Calculated properties

amorphous SiO2 with 4.1 OH per nm², carrying the product of O-H* + Ru(acac)2(CO)2 → O-Ru(acac)(CO)2* + Hacac, H2 adsorbed, 1.45 nm² supercell, gas pressure 10 Pa by transition-state theory on r2SCAN+rVV10 (remark: not checked against measurements; one patch of a glass that a learned potential made; the precursor's own reaction is doubtful; the slab has a lower form) → log10 of the equilibrium fractional coverage by the intact molecule, ignoring reactions (250 °C) -3.8
clean (100) facet of Cu, reaction RuO4 → RuO3* + O*, 1.01 nm² supercell, gas pressure 10 Pa by transition-state theory on rev-vdW-DF2//r2SCAN+rVV10 (remark: this method missed its lab check on sticking probabilities; a higher saddle may lie on the way; the path was followed in a higher electronic state) → Arrhenius activation energy of the reaction from the adsorbed state (250 °C) 0.26 eV, log10 of the rate constant of the reaction from the adsorbed state in s⁻¹ (250 °C) 9.5, log10 of the reverse rate constant in s⁻¹ (250 °C) 4.5, log10 of the reaction probability per collision (250 °C) 0.0
bare W(110), reaction C2H5O* → C2H5* + O* at a full inhibitor layer of ethanol (bound by EtOH → C2H5O* + ½ H2; 6.7 per nm²), 1.48 nm² cell by transition-state theory on rev-vdW-DF2//r2SCAN+rVV10 (remark: r2SCAN+rVV10 missed its lab check on layers' densities and losses; a lower path may exist; the products may lie far above their lowest places; with estimated vibrations) → log10 of the reverse rate constant in s⁻¹ (250 °C) -5.7
amorphous HfO2 with 6.7×10¹⁴ OH/cm², reaction O-H* + HfCpCl3 → O-Hf(C5H5)Cl2* + HCl (HfCpCl3 = trichloro(cyclopentadienyl)hafnium) at a full inhibitor layer of bis(dimethylamino)dimethylsilane (bound by SiMe2(NMe2)2 + H* → SiC4H12N* + C2H7N; 1.7 per nm²), supercell area of 1.19 nm² by rev-vdW-DF2//r2SCAN+rVV10 (remark: not checked against measurements; from a constrained structure, not a true saddle; one patch of a glass that a learned potential made; the top may be a constrained point on the way into the layer) → transition-state energy (relative to the separated reactants) 0.04 eV, shift of the transition-state energy by the inhibitor (inhibited less uninhibited surface, each at its best site) 0.99 eV
bare TiN(100) surface, reaction C6H4N3* + H2 → benzotriazole + H* at a full inhibitor layer of benzotriazole (bound by benzotriazole → C6H4N3* + ½ H2; 5.0 per nm²), 1.78 nm² supercell, gas pressure 10 Pa by transition-state theory on rev-vdW-DF2//r2SCAN+rVV10 (remark: r2SCAN+rVV10 missed its lab check on layers' densities and losses) → Arrhenius activation energy of the reaction from the adsorbed state (250 °C) 0.44 eV, log10 of the rate constant of the reaction from the adsorbed state in s⁻¹ (250 °C) 7.9, log10 of the reverse rate constant in s⁻¹ (250 °C) 9.6, Arrhenius activation energy of desorption of the gaseous product (250 °C) 1.60 eV, log10 of the rate constant of desorption of the gaseous product in s⁻¹ (250 °C) 3.7, log10 of the reaction probability per collision (250 °C) -12.7
clean (10-10) facet of Ru, bis(ethylcyclopentadienyl)ruthenium adsorbed on a full inhibitor layer of (dimethylamino)trimethylsilane (bound by SiMe3(NMe2) → SiC5H14N* + ½ H2; 2.2 per nm²), less one molecule per cell,, 0.92 nm² supercell, gas pressure 10 Pa by transition-state theory on optB88-vdW//r2SCAN+rVV10 (remark: not checked against measurements; crowded by its periodic images; its electronic state is in doubt; r2SCAN+rVV10's magnetism here may be an artefact; with estimated vibrations) → log10 of the equilibrium fractional coverage by the intact molecule, ignoring reactions (250 °C) -1.1
clean (111) facet of Pt, reaction Ru(chd)(CO)3 → Ru(chd)(CO)2* + CO* (Ru(chd)(CO)3 = tricarbonyl(1,3-cyclohexadiene)ruthenium), 1.07 nm² supercell, gas pressure 10 Pa by transition-state theory on r2SCAN+rVV10 (remark: this method missed its lab check on sticking probabilities; a higher saddle may lie on the way; an unconfirmed saddle; from a constrained structure, not a true saddle; its electronic state is in doubt; the adsorbed molecule has a nearly broken bond) → Arrhenius activation energy of the reaction from the adsorbed state (250 °C) 0.07 eV, log10 of the prefactor of the reaction from the adsorbed state in s⁻¹ (250 °C) 12.9, log10 of the rate constant of the reaction from the adsorbed state in s⁻¹ (250 °C) 12.2
clean (110) facet of Mo, reaction Al(iBu)3 → Al(iBu)2* + iBu* (Al(iBu)3 = triisobutylaluminium) at a full inhibitor layer of (dimethylamino)trimethylsilane (bound by SiMe3(NMe2) → SiC5H14N* + ½ H2; 2.0 per nm²), less one molecule per cell,, supercell area of 1.54 nm² by r2SCAN+rVV10 (remark: not checked against measurements) → transition-state energy (relative to the separated reactants) -2.12 eV, activation barrier (from the adsorbed state) 0.13 eV, shift of the transition-state energy by the inhibitor (inhibited less uninhibited surface, each at its best site) 0.80 eV, reaction energy (from the separated reactants to the adsorbed products) -2.70 eV
bare Rh(111), reaction HfCl4 → HfCl4* (between the inhibitors) at a full inhibitor layer of (dimethylamino)trimethylsilane (bound by SiMe3(NMe2) → SiC5H14N* + ½ H2; 2.0 per nm²), 0.99 nm² cell, gas at 10 Pa by transition-state theory on r2SCAN+rVV10 (remark: not checked against measurements; from a constrained structure, not a true saddle; r2SCAN+rVV10's magnetism here may be an artefact; the inhibitors move aside, over an unknown barrier; the top may be a constrained point on the way into the layer; with estimated vibrations) → log10 of the net rate per site in s⁻¹, ignoring competing reactions (150 °C) 1.2, log10 of the net rate per site in s⁻¹, ignoring competing reactions (250 °C) 1.0, log10 of the net rate per site in s⁻¹, ignoring competing reactions (350 °C) 0.7
clean (0001) facet of Co, reaction C4H7O* + H2 → butanal + H* at a full inhibitor layer of butanal (bound by butanal → C4H7O* + ½ H2; 6.1 per nm²), supercell area of 1.47 nm² by RPBE//r2SCAN+rVV10 (remark: r2SCAN+rVV10 missed its lab check on layers' densities and losses; the reference surface relaxed to a lower form; the surface rearranged as it relaxed) → reaction energy (from the separated reactants to the separated products) -2.25 eV, reaction energy (from the separated reactants to the separated products, with the surface annealed) -2.12 eV
amorphous MoO3 with 4.1 OH/nm² (model of the native oxide on Mo), reaction O-[C4H12NSi]* + MoO2Cl2 → O-MoOCl2(O[C4H12NSi])* at a full inhibitor layer of bis(dimethylamino)dimethylsilane (bound by SiMe2(NMe2)2 + H* → SiC4H12N* + C2H7N; 2.0 per nm²), 1.46 nm² supercell, gas pressure 10 Pa by transition-state theory on HSE06-D3(BJ)//r2SCAN+rVV10 (remark: not checked against measurements; one patch of a glass that a learned potential made; with estimated vibrations) → log10 of the rate constant of the reaction from the adsorbed state in s⁻¹ (400 °C) -1.1